Simulation summary

VMnAl2 (space group F-43m), (110) surface plane, 12.4 Å thick film
functional: r2SCAN+rVV10
remark: doubtful
net magnetic moment μ: 0.18 μB/atom

L21 ScPd2Ga, Pb replacing Ga (PbGa), 25% Pb doping
functional: WC
DOS within ~0.4 eV of EF: 0.511 states/eV per atom

TaGe (space group P213), (001) surface, 7.6 Å film
functional: SevenNet-l3i5 (machine-learned potential)
γ_surf: 1.57 J m-2

Sn3Si5C6Ge2 (space group P1), P substituting for C (site 4 of 6), 1 in 12
functional: GGA-PBEsol
average of the 4 shortest interatomic distances from the doping site: 2.402 Å

Al4Zr2C5 (space group R-3m)
functional: SOGGA
DOS within ~0.4 eV of EF: 0.175 states/eV per atom

In4Bi (space group C2/m)
functional: GGA-PBEsol
shortest interatomic contact: 3.174 Å

Zr2TaSe2S3Te (space group Cm)
functional: rVV10
computed band-gap energy: 0.00 eV

PtNiSi2 (space group P21/m)
functional: r²SCAN
DOS within ~0.4 eV of EF: 0.296 states/eV per atom
isotropic shear modulus μ (Hill approximation): 85.47 GPa
Hill-averaged Young's modulus: 222.7 GPa
Poisson's ratio from the Hill-averaged bulk and shear moduli: 0.303
vL (polycrystal): 5.638 km/s
polycrystalline transverse sound velocity: 2.998 km/s

HCrO2 (space group Cc)
functional: MS-PBEl
computed largest gap near EF: 2.570 eV
computed electronic gap between occupied and empty levels: 2.570 eV
experiment: HCrO2 (phase not stated): optical gap 3.0 eV (n-type inner layer of passive film on Cr, pH 8.5 buffer, photocurrent spectroscopy)

SrSnO3 (space group Imma)
functional: r²SCAN
computed band-gap energy: 2.52 eV
experiment: SrSnO3 (Pnma): band gap 3.93 eV

Zn5CdS5Se (space group P2)
functional: GGA-PBEsol
incompressibility: 73 GPa

Pd3In2As (space group Cmc21)
functional: PET-OMat-S (machine-learned potential)
average volume per atom: 19.4 A^3/atom

Ni2VS4 (space group Imma)
functional: HSE
remark: doubtful
largest on-site spin moment: 1.621 μB

AlB2-type TiB2 (space group P6/mmm), In substituting for Ti, 1 in 8
functional: HSE12s
DOS within ~0.4 eV of EF: 0.114 states/eV per atom

Fe6Co2Pd3Ni (space group P4mm)
functional: GGA-PBEsol
DOS within ~0.4 eV of EF: 0.846 states/eV per atom
spin polarisation near the Fermi level: -56.54 %
largest on-site spin moment: 2.971 μB

CuBC4N4 (space group P-43m), Au replacing B (AuB), 1 out of 4
functional: DD-RSH-CAM
computed largest gap near EF: 5.344 eV
computed electronic gap between occupied and empty levels: 5.344 eV

CoAl12 (space group Im-3)
functional: GGA-PBEsol
remark: without LO-TO splitting
highest Γ-point phonon frequency: 354 cm-1

SnSiO3 (space group R-3), neutral Sn interstitial, 30-atom cell
functional: r²SCAN
largest host-atom relaxation distance: 1.981 Å

ordered BaZr0.5Ti0.5O3 (space group P4mm), Sc replacing Ti (ScTi), 1 out of 4
functional: r²SCAN
total spin moment per cell: 0.999 μB
largest on-site spin moment: 0.118 μB

Fe7Ni3, (100)-oriented film, t_film ≈ 13 Å, surface ∥ parent {110}_cubic
functional: BLYP
work function φ: 3.65 eV

GeSi2 (space group Fmmm), Ga replacing Ge (GaGe) (next to 2 Ge and 2 Si), 1 out of 12
functional: r²SCAN
unit cell dimension a: 3.885 Å
unit-cell edge length b: 9.413 Å
unit-cell parameter c: 29.04 Å
average of the 4 shortest interatomic distances from the doping site: 2.425 Å
atomic volume change ΔΩ/Ω0: 0.019 %

Hf3Sn2Se5Te5 (space group P1), neutral Te interstitial (Te_i), 30-atom cell, chemical potentials of the pure elements
functional: rVV10
ΔEf: 0.83 eV

Y2FeAl4Ga2 (space group I4/mmm)
functional: HSE
remark: doubtful
formation energy from the elements: -0.48 eV atom⁻¹

SrMg4 (space group I4/m), (110) surface plane, 20.3 Å thick film
functional: HISS
remark: doubtful: it includes the strain energy of another functional's geometry
γ_surf: 0.67 J m-2